Computed values

CoSi2 (Fm-3m), free-standing 1.23 nm thick (111) film, 12 atomic layers, both faces Si-terminated and cut 0.77 Å above the next Co layer, with 8.2 Cl atoms/nm² adsorbed in an ordered layer on the top face by PBEsol on rescaled r²SCAN geometries (remark: this method missed its lab check on elements' work functions) => mean work function φ (upper and lower surfaces) 5.39 eV
isolated Au atom on suspended defect-free graphene, strained 4% biaxially in tension, adsorbed state, 72-atom supercell of the sheet by r²SCAN+rVV10 => work function of the atom-bearing side 4.81 eV
F-covered Cu(110) at a coverage of 8.4 F atoms/nm², starting from the clean surface, simulation cell with a 0.72 nm² cross-section parallel to the surface by RPBE//r²SCAN+rVV10 (remark: r2SCAN+rVV10 missed its lab check on level shifts) => electronic work function 6.73 eV, work function shift with respect to the unmodified surface 2.43 eV
clean (110) surface of tungsten, inhibitor layer of trimethylamine (bound by NMe3 → C3H8N* + ½ H2), surface cell area 1.48 nm², 0.7 molecules nm⁻² by r²SCAN+rVV10 => vacuum level relative to the Fermi level, E$_{vac}$ − E$_{F}$ 4.12 eV